Calculated properties

PBEsol, with HSE06's band energies run on Cd2ZnSe2S (Cmc21) finished: acoustic phonon contribution to electron resistivity (to the nearest 5%) = 0.00 %, electron transport relaxation time τe = 53 fs, μn from full matrix elements, maximum over axes = 640 cm²/(V s), thermopower magnitude at an electron density of 10¹⁸ cm⁻³ from the same model = 220 uV/K, DOS effective mass m*d of electrons with HSE06 band energies = 0.14 mₑ, product of the electron mobility and the 3/2 power of the relative DOS effective mass = 33 cm²/(V s)